First-principles data

Compound & Symmetry & Case & Method & Remark & Result \\
\hline
disilicon dinitride oxide & Cmc21 & antimony on the silicon site (Sb_Si), charge 0, spin 1/2, about C1 symmetry, nucleus: N with 2 Si at 1.71 to 1.72 Å and 1 Sb at 1.99 Å, 1.99 Å from the atom with the most spin & DD-PBE0 on HSE06 geometries & - & ¹⁴N isotropic hyperfine coupling constant 19.2 MHz; dipolar hyperfine coupling T of ¹⁴N (A∥ = A_iso + 2T) 3.16 MHz; C_Q(¹⁴N) -2.65 MHz; N↑ − N↓ in the atom's Voronoi cell 0.057 electrons \\
amorphous SiO2 surface carrying 4.1 × 10¹⁴ OH/cm² & - & gain peak (mostly the O-H stretch of hydrogen-bonded OH bonded to Si; the higher in wavenumber of 2 such) in the infrared difference spectrum (after less before, reacting groups only, field normal to the surface, 20 cm-1 line width) of the step O-H* + SiMe3(NMe2) → O-SiMe2(NMe2)* + CH4, 1.5 nm² supercell & r2SCAN+rVV10 & not checked against measurements; one small patch, and a learned potential made the glass; noisy force constants; the product may have lower forms & height-matched single-line IR intensity gained per simulation cell 14 km/mol \\
MoOCl adsorbed on tetragonal MoSi2(110) with mixed Mo/Si termination & - & - & detailed balance with unit sticking on RPBE//rev-vdW-DF2 & the same calculation in rev-vdW-DF2 missed its lab check on binding energies & log10 of the desorption rate constant in s⁻¹ at 200 °C -23.9; log10 of the desorption rate constant in s⁻¹ at 300 °C -16.5; log10 of the desorption rate constant in s⁻¹ at 400 °C -11.3 \\
gaseous P(NMe2) & - & name: (dimethylamido)phosphorus & binary-encounter-Bethe (BEB) theory on Hartree-Fock orbitals with an ωB97M-V threshold & not checked against measurements & k_iz (Maxwellian, T_e = 2 eV) 1.2e-15 m³/s; k_iz (Maxwellian, T_e = 3 eV) 5.7e-15 m³/s; k_iz (Maxwellian, T_e = 5 eV) 2.4e-14 m³/s; k_iz (Maxwellian, T_e = 10 eV) 9.7e-14 m³/s \\